Calculated properties

compound	space group	theory	remark	energy of mixing ΔE_mix (reference states: HfZrW₄ and HfZrIr₄, both in space group F4̄3m) [meV/atom]
HfZrIr2W2	Imm2	r²SCAN+D3(BJ)	doubtful: the cell and its end members may not have kept one structure	-72.63